PBE predicts that RbCuO (Cmcm, no. 63) has a formation energy of -0.95 eV/atom. r2SCAN+rVV10 predicts that NiPtS2 (Pmmm, no. 47) has a volume of 16.9 Å³/atom. r2SCAN predicts that SrMn2P2 (P-3m1, no. 164) has a formation energy of -0.98 eV/atom. r2SCAN predicts that scheelite-type barium tungstate has a shear modulus of 26 GPa and a Young's modulus of 69 GPa. HSE06 gives YAuO2 (P6_3/mmc, no. 194) a net magnetic moment of 0.00 μB/atom. PBE gives Li4Au3I13 (P23, no. 195) a volume of 70.1 Å³/atom. PBE gives Na3RuO4 (P2/c) a computed least direct gap of 0.93 eV. HSE06 predicts that BaLu2O4 (Pnma, no. 62) (spin-paired calculation) has a computed band gap of 4.71 eV. r2SCAN predicts that lithium hexafluoroaurate (P6_3/m, no. 176) has a volume of 12.6 Å³/atom. r2SCAN+rVV10 gives cubic K3Sb (Fm-3m) a net magnetic moment of 0.00 μB/atom. r2SCAN+U predicts that NiCoF6 (P2_1/c, no. 14) has a computed least direct gap of 1.58 eV. r2SCAN+U, quasi-harmonic to first order gives Cs2NaMoF6 (Fm-3m, no. 225) a mean linear thermal expansion at 300 K by r2SCAN+U of 28.6 10⁻⁶/K and a mean Grüneisen parameter at 300 K by r2SCAN+U of 1.59. r2SCAN+rVV10 gives Mn5FeAl2 (P-4m2, no. 115) a net magnetic moment of 0.22 μB/atom. HSE06 predicts that NaRuF4 (Fdd2, no. 43) has a computed least direct gap of 2.61 eV. r2SCAN predicts that CuRhSe4 (P2_1/c, no. 14) has a density of 7.09 g/cm³, an energy above competing phases of 0 meV/atom, a cohesive energy of 3.58 eV/atom and a states at Fermi level of 0.31 per eV per atom. PBE gives Nb3Fe (Pm-3n, no. 223) a formation energy of -0.03 eV/atom. r2SCANh predicts that ordered Mg0.25Cd0.75O2 (R-3, no. 148) has a computed band gap of 3.36 eV. r2SCAN+U, with Eu²⁺ and U = 5 eV gives Eu2TiO4 (I4/mmm) (U: 5, valence: 2) a position of the highest filled 4f level by r2SCAN+U of 2.1 eV and a position of the lowest empty 4f level by r2SCAN+U of 12.7 eV. HSE06 predicts that RbYW2O8 (C2/c) has a formation energy of -2.57 eV/atom. r2SCAN gives Ta2O3Br4 (I4132) a net magnetic moment of 0.00 μB/atom. G₀W₀@HSE06 gives FeVF6 (R-3, no. 148) (start: HSE06) a band gap by G0W0 from HSE06 of 4.30 eV, a least direct gap within one spin by G0W0 from HSE06 of 4.47 eV, a splitting of the conduction edge between the spins by G0W0 from HSE06 of 2.09 eV and a splitting of the valence edge between the spins by G0W0 from HSE06 of 2.99 eV. r2SCAN predicts that Ba2PdO4 (I4/mmm) (remark: the magnetic order is undecided) has a net magnetic moment of 0.02 μB/atom. r2SCAN predicts that sodium iridate (Immm, no. 71) has a net magnetic moment of 0.00 μB/atom. r2SCAN predicts that CsCrS2 (R-3m, no. 166) has a density of 4.47 g/cm³, an energy above competing phases of 29 meV/atom and a cohesive energy of 3.69 eV/atom. r2SCAN+rVV10 predicts that Ge2SiO6 (C2/m) has a volume of 10.2 Å³/atom. r2SCAN gives Y3Ni2 (C2/m, no. 12) a largest atomic moment of 0.07 μB, a magnetisation of 0.04 T, a size of the spin polarisation at Fermi level of 19 % and a lead of parallel spins over the best other order of 11.3 meV per magnetic atom. r2SCAN predicts that ZrRu2Be (Fm-3m, no. 225) has a density of 8.83 g/cm³, an energy above competing phases of 254 meV/atom and a states at Fermi level of 0.95 per eV per atom. optB86b-vdW gives Cs5TlTe2S (Pm) a net magnetic moment of 0.00 μB/atom. r2SCAN predicts that Ga9Pb2Bi9 (R3m, no. 160) has a formation energy of 0.01 eV/atom. HSE06 predicts that K3As7 (R-3, no. 148) has a computed band gap of 1.88 eV. r2SCAN gives Na5Fe3O8 (C2/m, no. 12) a formation energy of -1.65 eV/atom. PBE predicts that CuBe2GaS4 (Pmn2_1, no. 31) has a density of 3.47 g/cm³, an energy above competing phases of 30 meV/atom and a cohesive energy of 4.03 eV/atom.